First-principles data

r2SCAN predicts that monoclinic La2IrO6(10-1) (space group P21/c) has a surface energy per unit area of 0.9 J m⁻².
r2SCAN predicts that the (116) surface of TiAl2 (space group I41/amd) has a surface energy per unit area of 1.6 J m⁻².
r2SCAN predicts that trigonal Mn2HfO6(10-12) (space group P-31m) has a surface energy per unit area of 1.6 J m⁻².
r2SCAN predicts that rhombohedral Tb3Au3GeSb3(13-41) (space group R3c) has a surface energy per unit area of 0.9 J m⁻².
r2SCAN gives the (210) surface of epsilon-FeSi (space group P213) a surface energy per unit area of 2.1 J m⁻².
r2SCAN predicts that triclinic Gd16Si8O39(011) (space group P1) has a surface energy per unit area of 0.9 J m⁻².
r2SCAN gives tetragonal ZnCo2F6(103) (space group P42/mnm) a surface energy per unit area of 0.7 J m⁻².
r²SCAN+rVV10 gives the (10-11) surface of LaCu3 (space group R-3m) a surface energy per unit area of 1.3 J m⁻².
r²SCAN+rVV10 predicts that triclinic Hf2Zr4SiBr12(011) (space group P-1) has a surface energy per unit area of 0.3 J m⁻².
r2SCAN predicts that monoclinic Cu2SiSe3(110) (space group Cc) has a surface energy per unit area of 0.3 J m⁻².
r2SCAN predicts that orthorhombic La4GeN2(010) (space group Cmcm) (remark: perhaps lowered by a distortion) has a surface energy per unit area of 0.7 J m⁻².
r2SCAN predicts that the (22-1) facet of monoclinic Gd2Zr2O7 (gadolinium zirconate) (space group Cc) has a surface energy per unit area of 1.0 J m⁻².
r2SCAN predicts that rhombohedral Sc3Ni7B2(10-17) (space group R-3m) (no spin) has a surface energy per unit area of 2.2 J m⁻².
PBEsol predicts that monoclinic Pt4BeGe2Si(001) (space group P21) has a surface energy per unit area of 1.6 J m⁻².
r2SCAN gives hexagonal Ta3VN4(20-21) (space group P-6m2) a surface energy per unit area of 3.0 J m⁻².
r2SCAN gives the (10-10) surface of Co2Al2Ge (space group P-3m1) (no spin) a surface energy per unit area of 1.9 J m⁻².
r2SCAN gives the (021) surface of Ca2MgN2 (space group Cmc21) (remark: may be polar) a surface energy per unit area of 1.3 J m⁻².
r²SCAN+rVV10 predicts that triclinic TaNbO5(-111) (space group P-1) has a surface energy per unit area of 1.1 J m⁻².
r2SCAN predicts that monoclinic ScTiNiSi2(112) (space group C2/m) (no spin) has a surface energy per unit area of 1.9 J m⁻².
r2SCAN predicts that the (100) surface of WNiP6 (space group C2/m) (remark: perhaps lowered by a distortion) has a surface energy per unit area of 0.6 J m⁻².
r2SCAN gives hexagonal ordered GeTe0.5Se0.5(10-10) (space group P63mc) a surface energy per unit area of 0.2 J m⁻².
r2SCAN predicts that the (211) surface of NiFe2O4 (space group P4122) (remark: may be polar) has a surface energy per unit area of 1.5 J m⁻².
r2SCAN gives tetragonal Y2Cu8InSn(211) (space group P-4m2) a surface energy per unit area of 1.2 J m⁻².
r²SCAN+U predicts that the (111) facet of cubic Lu2Sn2O7 (lutetium stannate) (space group Fd-3m) has a surface energy per unit area of 1.3 J m⁻².
r²SCAN+rVV10 gives rhombohedral Pb6YTe7(10-11) (space group R-3) a surface energy per unit area of 0.3 J m⁻².
r²SCAN+rVV10 gives the (111) surface of RhCuGa2 (space group Cmme) a surface energy per unit area of 1.6 J m⁻².
r2SCAN gives the (111) surface of TaNi6Be (space group Fm-3m) a surface energy per unit area of 2.3 J m⁻².
r2SCAN gives the (10-10) surface of Al4TaN5 (space group P3m1) (remark: may be polar) a surface energy per unit area of 2.4 J m⁻².
r2SCAN gives orthorhombic TiTaFeCoAs2(100) (space group Pmm2) (no spin) (remark: may be polar) a surface energy per unit area of 2.3 J m⁻².
r2SCAN predicts that orthorhombic Pd5Pb3(011) (space group Pmmn) has a surface energy per unit area of 0.8 J m⁻².
r2SCAN gives tetragonal Mn2Ni4GaSn(001) (space group P4/mmm) a surface energy per unit area of 1.8 J m⁻².
r2SCAN gives tetragonal Fe9Ga(100) (space group P4/m) a surface energy per unit area of 2.3 J m⁻².